Calculated properties

Ga2SeS, sheet, two layers, parallel, Se over Ga by PBE+D3(BJ) -> cell length a 3.693 angstrom, ⟨dNN⟩ 2.419 angstrom, z_max − z_min of the atomic positions 12.60 angstrom, center-to-center interlayer distance 7.854 angstrom